With PBE, we obtain for a (100)-oriented YSc₄N₅ surface (C2/m) (film 9.4 angstroms in thickness) a γ_surf of 2.75 J/m².